Q: What does PBEsol give for the band of the symmetric Mo-Cl stretch of Cl bonded to Mo (one mode per cell) at the reacting site before the step O-MoCl4* + H2S → O-MoCl3(SH)* + HCl (earlier: MoCl5 binds at O-H and loses Cl as HCl) on low-cristobalite SiO2(101) (single-silanol coverage: 4.9 nm⁻²) (A_cell = 1.6 nm²)?
A: The mean bond length ⟨r⟩ of the stretching bonds is 2.244 Å.

Task: estimate the rev-vdW-DF2 result for the band of the antisymmetric N-H stretch of hydrogen-bonded NH2 bonded to Si (one mode per cell) at the reacting site before the step N-H* + SiMe3(NMe2) → N-SiMe3* + HNMe2 on amorphous Si3N4 surface carrying 4.3 × 10¹⁴ NH2/cm² and 4.3 × 10¹⁴ NH/cm² (A_cell = 1.2 nm²) (remark: one small patch, and a learned potential made the glass).
Answer: mean bond length ⟨r⟩ of the stretching bonds 1.017 Å

Task: estimate the PBEsol result for the band of the symmetric Si-O stretch of O bonded to two Si (mixed with the symmetric Si-C stretch of CH3 bonded to Si; one mode per cell) at the reacting site after the step O-H* + SiMe3(NMe2) → O-SiMe3* + HNMe2 on OH-modified Si(111) with one Si–OH bond at every surface Si atom (A_cell = 1.2 nm²) (remark: an idealized termination; the product may have lower forms).
Answer: mean bond length ⟨r⟩ of the stretching bonds 1.650 Å

Q: What does rev-vdW-DF2 give for the band of the Si-H stretch of SiH bonded to three Mo (one mode per cell) at the reacting site before the step Cl* + SiH3* → SiH3Cl (earlier: SiH3Cl dissociates at its bond to Cl) on pristine Mo(110) slab (A_cell = 1.1 nm²)?
A: The mean bond length ⟨r⟩ of the stretching bonds is 1.496 Å.

Task: estimate the PBEsol result for the band of the symmetric C-H stretch of CH3 bonded to Pt (2 modes per cell) at the reacting site after the step Pt(MeCp)Me3 → Pt(MeCp)Me2* + Me* on p(2×2)-O on Ru(0001) at a quarter monolayer in hcp hollows (A_cell = 1.0 nm²) (remark: the product may have lower forms).
Answer: mean bond length ⟨r⟩ of the stretching bonds 1.105 Å

Task: estimate the r²SCAN+rVV10 result for the band of the Si-Si stretch of SiH3 bonded to Si (mixed with the motion of the slab's own bonds; one mode per cell) at the reacting site after the step Si2H6(g) → Si2H5* + H* (at the two atoms of one dimer (bare Si and bare Si)) on clean Si0.5Ge0.5(001)-2×1 (A_cell = 2.5 nm²) (remark: the product may have lower forms).
Answer: mean bond length ⟨r⟩ of the stretching bonds 2.336 Å, Cartesian force constant of the bonded pair projected onto the bond axis 9.5 eV/Å² and weight of the assigned motion in the band 51 %

Task: estimate the r²SCAN+rVV10 result for the band of the C-H stretch of CH bonded to two C and Ru (the lower in wavenumber of 2 such; 3 modes per cell) at the reacting site after the step Ru(chd)(CO)3 → Ru(chd)(CO)2* + CO (chd = 1,3-cyclohexadiene) on surface-hydroxylated α-Al2O3(0001) with bridge-bonded OH at an areal density of 15.3 nm⁻² (A_cell = 1.4 nm²) (remark: the product may have lower forms).
Answer: mean bond length ⟨r⟩ of the stretching bonds 1.089 Å and Cartesian force constant of the bonded pair projected onto the bond axis 31.4 eV/Å²

Q: What does PBEsol give for the band of the Mo-O stretch of O bonded to Mo (one mode per cell) at the reacting site after the step MoO2Cl* → MoO2* + Cl* (earlier: MoO2Cl2 dissociates at its bond to Cl) on bare Ge(100), with buckled dimers (p(2×2)) (1.3 nm² cell) (remark: the product may have lower forms)?
A: The mean bond length ⟨r⟩ of the stretching bonds is 1.693 Å.

Task: estimate the r²SCAN+rVV10 result for the band of the Zr-O stretch of OH bonded to Hf and Zr (mixed with the bend of OH bonded to Hf and Zr; one mode per cell) at the reacting site after the step O-H* + ZrCl4 → O-ZrCl3* + HCl on hydroxylated monoclinic HfO2(-111), with 2.3 terminal OH and 2.3 bridging OH per nm² (1.3 nm² cell) (remark: the product may have lower forms).
Answer: mean bond length ⟨r⟩ of the stretching bonds 2.071 Å and Cartesian force constant of the bonded pair projected onto the bond axis 10.0 eV/Å²

Task: estimate the r²SCAN+rVV10 result for the band of the C-C stretch of CH3 bonded to C (mixed with the rock of CH3 bonded to C; skeletal bend at C bonded to three C and N; the highest in wavenumber of 3 such; 2 modes per cell) at the reacting site before the step O-H* + O-SiH2(NHtBu)* → (O)2SiH2* + tBuNH2 (earlier: SiH2(NHtBu)2 binds at O-H and loses NHtBu as tBuNH2) on amorphous InGaZnO4 with 6.9 OH per nm² (1.2 nm² cell) (remark: one small patch, and a learned potential made the glass).
Answer: mean bond length ⟨r⟩ of the stretching bonds 1.529 Å, Cartesian force constant of the bonded pair projected onto the bond axis 16.7 eV/Å² and weight of the assigned motion in the band 36 %

Q: What does r²SCAN+rVV10 give for the band of the Si-O stretch of OH bonded to Si (mixed with the motion of the slab's own bonds; bend of OH bonded to Si; 7 modes per cell) at the reacting site after the step O-H* + MoO2Cl2 → O-MoO2Cl* + HCl on 4H-SiC(0001) with one Si–OH bond at every outermost Si atom (A_cell = 1.0 nm²) (remark: an idealized termination; the product may have lower forms)?
A: The mean bond length ⟨r⟩ of the stretching bonds is 1.649 Å, the Cartesian force constant of the bonded pair projected onto the bond axis is 24.2 eV/Å² and the weight of the assigned motion in the band is 72 %.

Q: What does r²SCAN+rVV10 give for the band of the symmetric S-H stretch of hydrogen-bonded SH2 bonded to Zn (one mode per cell) at the reacting site after the step S-H* + MoO2Cl2 → S-MoO2Cl* + HCl on zincblende ZnS(110) surface with one H2S adsorbed per surface Zn atom and 1/3 of the molecules dissociated to SH + H (A_cell = 1.2 nm²) (remark: the product may have lower forms)?
A: The mean bond length ⟨r⟩ of the stretching bonds is 1.368 Å, the Cartesian force constant of the bonded pair projected onto the bond axis is 20.1 eV/Å² and the H···S hydrogen-bond length is 2.48 Å.